- Ag2In2GeSe6 (Cc): r²SCAN+rVV10 electron occupation of the 4d subshell per silver atom 9.9, VBM-referenced center of mass of the occupied Ag 4d partial DOS -3.02 eV, electron occupation of the 5s subshell per indium atom 1.0, VBM-referenced center of mass of the occupied In 5s partial DOS -6.00 eV, electron occupation of the 5p subshell per indium atom 1.6, electron occupation of the 4s subshell per germanium atom 1.3